Computed values

Formula & Symmetry & Case & Theory & Mean nearest-neighbour (NN) spacing [Å] & Film thickness measured between the outermost atomic centers [Å] & Smallest interatomic separation [Å] \\
\hline
tetragonal Ni4Cu3Al & I4/mmm & (1 0 0) face, 7.2 Å film & DFT (r2SCAN) & 2.421 & 5.546 & 2.390 \\
Hf3NbCN2 & I4mm & (100) surface, 11.2 Å film & DFT (r2SCAN) & 2.191 & 9.264 & 2.129 \\